DFT results

TiCuB in Cmcm (-2.25% biaxial strain in the (001) plane) was studied in DFT-LDA, where its DOS within ~0.2 eV of EF equals 0.335 states/eV per atom, its energy relative to the unstrained structure equals 15.19 meV/atom and its average in-plane stress (tensile positive) equals -10.09 GPa.
cubic Sr₂Au in Fm3̄m (constrained to the Ba₂Au lattice) was studied in r²SCAN+SOC, where its DOS within ~0.2 eV of EF equals 1.027 states/eV per atom and its mean Fermi velocity ⟨vF⟩ equals 3.266 10⁵ m/s.
trigonal SnGe₆C in P3m1 (ε_[0001] = +0.75%, uniaxial) was studied in DFT (PBEsol), where its V/N equals 21.4 Å³/atom.
monoclinic SrBaO₄ in C2/m was studied in r²SCAN+D3(BJ)-ATM, where its formation enthalpy equals -2.13 eV per atom.
Within hybrid DFT (HSE06), tetragonal Ti₂AuZn in I4/mmm (remark: without LO-TO splitting) is found to have a highest phonon wavenumber at q = 0 (without LO–TO splitting) of 273 1/cm.
Within DFT (r2SCAN), cubic Cu₃Te in Pm3̄m is found to have a DOS within ~0.2 eV of EF of 0.181 states/eV per atom, a mean Fermi velocity ⟨vF⟩ of 10.38 10⁵ m/s, a Drude plasma energy ħω_p averaged over directions of 6.260 eV and an orientation-averaged ρλ product of 14.41 10⁻¹⁶ Ω m².
hexagonal IrB₃ in P6̄m2 was studied in WC, where its DOS within ~0.2 eV of EF equals 0.397 states/eV per atom and its mean Fermi velocity ⟨vF⟩ equals 5.828 10⁵ m/s.
monoclinic KLiZn₃O₄ in Cm was studied in hybrid DFT (HSE06), where its calculated electronic band gap equals 3.34 eV.
Within DFT (PBEsol), tetragonal W₃Mo₃Ru₂ in P4̄m2 is found to have a DOS within ~0.2 eV of EF of 1.046 states/eV per atom.
Within PET-MAD-S 1.6 (machine-learned potential), trigonal Zr₂Ru in P3̄m1 is found to have a formation enthalpy of -0.35 eV per atom.
orthorhombic PtPd₂Zn in Pmmm was studied in HISS (remark: doubtful: it relaxed to a cell whose proportions differ from the given one's by over 8%), where its calculated electronic band gap equals 0.00 eV.
Within GAM, rhombohedral Ba₃Sc₄O₉ in R3̄ is found to have a V/N of 15.0 Å³/atom.
Sr2La2Ag2Se3S3 in Cm was studied in DFT (PBEsol), where its V/N equals 25.5 Å³/atom.
trigonal Ga₈TeSe₇ in P3m1 (ε_[112̄0] = -0.75%, uniaxial) was studied in r²SCAN+D3(BJ), where its lattice constant a equals 3.795 Å, its unit-cell parameter c equals 32.47 Å, its density ρ equals 5.101 g/cm3, its mean NN distance equals 2.454 Å, its min. Te–1NN distance equals 2.586 Å and its maximum distance from Te to its first-shell neighbors equals 2.588 Å.
tetragonal Sc₄HfTiIn₆ in I4/mmm was studied in PET-OMat-S (machine-learned potential), where its V/N equals 21.8 Å³/atom.
Within optB88-vdW, tetragonal Ta₇NbPt₄ in I4mm is found to have a DOS within ~0.4 eV of EF of 0.788 states/eV per atom.
rhombohedral KNa₂LaI₆ in R3 was studied in TASK, where its calculated electronic band gap equals 4.07 eV.
Within DFT (PBEsol), trigonal CsKNa₂Te₂ in P3̄m1 is found to have a min. optical phonon freq. at Γ (imag. as negative) of 43.40 1/cm, a relative permittivity εr (electronic contribution, averaged over directions) of 4.448, a direction-averaged lattice contribution to the thermal conductivity at 300 K of 0.489 W/m·K, a lattice thermal conductivity perpendicular to the c axis at 300 K of 0.581 W/m·K, a c-axis lattice thermal conductivity at 300 K of 0.306 W/m·K and a mean phonon thermal conductivity κph at 300 K, excluding phonon-isotope scattering of 0.490 W/m·K.
Within DFT-LDA, rhombohedral Sb₂InGaS₆ in R3 is found to have a hole conductivity effective mass (directional harmonic mean) of 0.573 mₑ.
Within hybrid DFT (HSE06), orthorhombic ZrSc₂Pt₃Pd₃In₃ in Imm2 (+2% (100) biaxial strain, out-of-plane dimension fixed) is found to have a DOS within ~0.4 eV of EF of 0.415 states/eV per atom, an energy relative to the unstrained structure of 13.75 meV/atom and an average in-plane stress (tensile positive) of 5.895 GPa.
ZrSnTe4 in I-4 was studied in DFT (PBEsol) (remark: without LO-TO splitting), where its highest phonon wavenumber at q = 0 (without LO–TO splitting) equals 225 1/cm.
orthorhombic GaAlB₂Sb₄ in Pmm2 ((001)-plane biaxial strain: +3%) was studied in DFT (r2SCAN) (remark: without LO-TO splitting), where its highest phonon wavenumber at q = 0 (without LO–TO splitting) equals 496 1/cm.
LuSbO4 in Cmmm was studied in vdW-DF-cx (remark: doubtful: it includes the strain energy of another functional's geometry), where its formation enthalpy equals -2.29 eV per atom.
Within hybrid DFT (HSE06), hexagonal VFeP in P6₃/mmc (remark: without LO-TO splitting) is found to have a highest phonon wavenumber at q = 0 (without LO–TO splitting) of 409 1/cm.
Within r²SCAN+rVV10, monoclinic gallium germanium telluride in C2/m (ε_[100] = +1.5%, uniaxial) is found to have a maximum distance from Ge to its first-shell neighbors of 2.490 Å and a mean lateral strain ε_lat of -0.317 %.
Within MACE-MPA-0 (machine-learned potential), tetragonal Nb₄GaSi in I422 is found to have a min. optical phonon freq. at Γ (imag. as negative) of 110.7 1/cm.
Within DFT (PBEsol), trigonal Mn₂SiMoC₄ in P3m1 is found to have a min. optical phonon freq. at Γ (imag. as negative) of 61.73 1/cm.
hexagonal LaZn₃ in P6₃/mmc was studied in DFT (PBEsol), where its DOS within ~0.2 eV of EF equals 0.712 states/eV per atom.
HfSe2 in Pbca was studied in DFT (r2SCAN) (remark: doubtful), where its static εr equals 24.3. Experiment gives HfSe2 (CdI2 type, P-3m1) a static permittivity of 38.2 (in the basal plane, 298 K, from oscillator fit to reflectance, infrared reflectance).
rhombohedral potassium azide in R3̄m was studied in DD-r²SCANH, where its calculated Eg (direct) equals 8.055 eV.
Within DFT (PBEsol), orthorhombic HgMgSe₂ in Pmc2₁ is found to have a min. optical phonon freq. at Γ (imag. as negative) of 20.40 1/cm.
Within SevenNet-0 (machine-learned potential), ScInW2N6 in Pm (-2% biaxial strain in the (100) plane) is found to have an energy relative to the unstrained structure of 4.636 meV/atom and an average in-plane stress (tensile positive) of -2.594 GPa.